crystal  system  theory  remark  result
amorphous SiO2 with 4.1 OH per nm²  reaction [CH3O3S]* + Hf(NMe2)4 → NMe2* + [CH3O3S]Hf(NMe2)3 (Hf(NMe2)4 = tetrakis(dimethylamido)hafnium) at a full inhibitor layer of methanesulfonic acid (bound by MeSO3H + OH* → CH3SO3* + H2O; 3.4 per nm²), less one molecule per cell,, 1.45 nm² cell, gas at 10 Pa  transition-state theory on ωB97M-V//r2SCAN+rVV10  not checked against measurements; a higher saddle may lie on the way; an unconfirmed saddle; one patch of a glass that a learned potential made; the slab has a lower form; with estimated vibrations  common logarithm of the forward reaction rate coefficient (per second, from the adsorbed state) at 250 °C 12.4
amorphous Si3N4, surface groups: 4.3 NH2/nm² + 4.3 NH/nm²  reaction Ru(dmbd)(CO)3 → RuC9H10O3(NH2)* (in which the surface's Si-N bond parts, with what it took from the surface in brackets; Ru(dmbd)(CO)3 = tricarbonyl(2,3-dimethylbutadiene)ruthenium), 1.16 nm² cell, gas at 10 Pa  transition-state theory on rev-vdW-DF2//r2SCAN+rVV10  this method missed its lab check on sticking probabilities; its edge-sharing tetrahedra may be unusually reactive; one patch of a glass that a learned potential made; the slab has a lower form; with estimated vibrations  common logarithm of the forward reaction rate coefficient (per second, from the adsorbed state) at 250 °C -5.3
bare molybdenum(110)  reaction Mo(PhEt)2 → Mo(PhEt)* + PhEt* (Mo(PhEt)2 = bis(ethylbenzene)molybdenum) at a full inhibitor layer of butanethiol (bound by BuSH → C4H9S* + ½ H2; 5.9 per nm²), 1.54 nm² cell, gas at 10 Pa  transition-state theory on optB88-vdW//r2SCAN+rVV10  not checked against measurements; a surface atom is drawn up, over an unknown barrier; from a constrained structure, not a true saddle; the top may be a constrained point on the way into the layer; with estimated vibrations  common logarithm of the forward reaction rate coefficient (per second, from the adsorbed state) at 250 °C -73.4
amorphous Al2O3 surface bearing 7.2 OH groups per nm²  reaction [C6H6N]* + GaMe3 → Me* + [C6H6N]GaMe2 (GaMe3 = trimethylgallium) at a full inhibitor layer of aniline (bound by aniline + OH* → C6H6N* + H2O; 4.5 per nm²), 1.11 nm² cell, gas at 10 Pa  transition-state theory on ωB97M-V//r2SCAN+rVV10  not checked against measurements; from a constrained structure, not a true saddle; one patch of a glass that a learned potential made; the slab has a lower form; with estimated vibrations  common logarithm of the forward reaction rate coefficient (per second, from the adsorbed state) at 250 °C -14.3
clean NiSi(010) (Pnma setting, b the shortest axis)  reaction [C5H14NSi]* + HfCl4 → Cl* + [C5H14NSi]HfCl3* at a full inhibitor layer of (dimethylamino)trimethylsilane (bound by SiMe3(NMe2) → SiC5H14N* + ½ H2; 0.9 per nm²), 1.13 nm² cell, gas at 10 Pa  transition-state theory on rev-vdW-DF2//r2SCAN+rVV10  not checked against measurements; the slab has a lower form; with estimated vibrations  common logarithm of the forward reaction rate coefficient (per second, from the adsorbed state) at 250 °C -9.3
amorphous HfO2 with 6.7 OH per nm²  reaction HCOOH → O2CH* + H* (by O-H scission), 1.19 nm² cell, gas at 10 Pa  transition-state theory on rev-vdW-DF2//r2SCAN+rVV10  this method missed its lab check on sticking probabilities; one patch of a glass that a learned potential made; the saddle may be that of another motion; with estimated vibrations  common logarithm of the forward reaction rate coefficient (per second, from the adsorbed state) at 250 °C 9.8
dimerized (100) face of Si0.5Ge0.5 (2×1 reconstruction, every dimer atom singly H-terminated)  reaction Si-H* + GeH4 → Si-GeH3* + H2, 1.22 nm² cell, gas at 10 Pa  transition-state theory on ωB97M-V//r2SCAN+rVV10  r2SCAN+rVV10 missed its lab check on sticking probabilities; one random arrangement of the alloy; other bonds change too; with estimated vibrations  common logarithm of the forward reaction rate coefficient (per second, from the adsorbed state) at 250 °C -13.2
bare TiN(100) surface  reaction Et2S → C4H9S* + H* (by C-H scission, with the H going to the surface's N; Et2S = diethyl sulfide), 1.16 nm² cell, gas at 10 Pa  transition-state theory on optB88-vdW//r2SCAN+rVV10  r2SCAN+rVV10 missed its lab check on sticking probabilities; with estimated vibrations  common logarithm of the forward reaction rate coefficient (per second, from the adsorbed state) at 250 °C 2.8
OH-terminated a-WO3 (4.1 OH/nm²) as a model for tungsten native oxide  reaction HfI4 → HfI3* + I*, 1.46 nm² cell, gas at 10 Pa  transition-state theory on optB88-vdW//r2SCAN+rVV10  r2SCAN+rVV10 missed its lab check on sticking probabilities; from a constrained structure, not a true saddle; one patch of a glass that a learned potential made; with estimated vibrations  common logarithm of the forward reaction rate coefficient (per second, from the adsorbed state) at 250 °C 10.5
Cl-passivated Si(100)-2×1 with each dimer atom bonded to one Cl  reaction AsH3 → AsH2* + H* (opening one of the surface's Si-Si bonds), 1.18 nm² cell, gas at 10 Pa  transition-state theory on optB88-vdW//r2SCAN+rVV10  r2SCAN+rVV10 missed its lab check on sticking probabilities; with estimated vibrations  common logarithm of the forward reaction rate coefficient (per second, from the adsorbed state) at 250 °C -8.1
bare ruthenium(0001)  reaction Et2S → C2H5S* + C2H5* (Et2S = diethyl sulfide), 1.01 nm² cell, gas at 10 Pa  transition-state theory on optB88-vdW//r2SCAN+rVV10  r2SCAN+rVV10 missed its lab check on sticking probabilities; a lower path may exist; with estimated vibrations  common logarithm of the forward reaction rate coefficient (per second, from the adsorbed state) at 250 °C 5.0
AlN(0001) with θ(NH2) = 0.75 and θ(NH3) = 0.25 per top-layer Al atom  reaction N-H* + MoO2Br2 → N-MoOBr2(OH)*, 1.00 nm² cell, gas at 10 Pa  transition-state theory on ωB97M-V//r2SCAN+rVV10  r2SCAN+rVV10 missed its lab check on sticking probabilities; a lower path may exist; a proton moves first, over the path's highest saddle; includes a surface proton's move; other bonds change too; the polar slab has an unscreened field; with estimated vibrations  common logarithm of the forward reaction rate coefficient (per second, from the adsorbed state) at 250 °C 13.0
amorphous TiO2 surface bearing 4.1 OH groups per nm²  reaction O-H* + HfCp2Me2 → O-Hf(C5H5)Me2* + CpH (HfCp2Me2 = bis(cyclopentadienyl)dimethylhafnium), 1.46 nm² cell, gas at 10 Pa  transition-state theory on rev-vdW-DF2//r2SCAN+rVV10  this method missed its lab check on sticking probabilities; one patch of a glass that a learned potential made; with estimated vibrations  common logarithm of the forward reaction rate coefficient (per second, from the adsorbed state) at 250 °C 2.0
bare copper(111)  reaction CoCp2 → Co(C5H5)* + C5H5* (CoCp2 = bis(cyclopentadienyl)cobalt), 0.88 nm² cell, gas at 10 Pa  transition-state theory on optB88-vdW//r2SCAN+rVV10  r2SCAN+rVV10 missed its lab check on sticking probabilities; a higher saddle may lie on the way; an unconfirmed saddle; with estimated vibrations  common logarithm of the forward reaction rate coefficient (per second, from the adsorbed state) at 250 °C -2.8
bare tungsten(110)  reaction [C6H13S]* + HfCp(NMe2)3 → NMe2* + [C6H13S]Hf(C5H5)(NMe2)2 (HfCp(NMe2)3 = (cyclopentadienyl)tris(dimethylamido)hafnium) at a full inhibitor layer of hexanethiol (bound by HexSH → C6H13S* + ½ H2; 6.1 per nm²), 1.48 nm² cell, gas at 10 Pa  transition-state theory on rev-vdW-DF2//r2SCAN+rVV10  not checked against measurements; from a constrained structure, not a true saddle; with estimated vibrations  common logarithm of the forward reaction rate coefficient (per second, from the adsorbed state) at 250 °C -131.3
bare cobalt(0001)  reaction MoO2Cl2 → MoO2Cl* + Cl* at a full inhibitor layer of ethanol (bound by EtOH → C2H5O* + ½ H2; 5.4 per nm²), 1.47 nm² cell, gas at 10 Pa  transition-state theory on optB88-vdW//r2SCAN+rVV10  not checked against measurements; from a constrained structure, not a true saddle; the adsorbed precursor is ionized, so this holds only at about one per cell; the inhibitors move aside, over an unknown barrier; the top may be a constrained point on the way into the layer; with estimated vibrations  common logarithm of the forward reaction rate coefficient (per second, from the adsorbed state) at 400 °C 8.4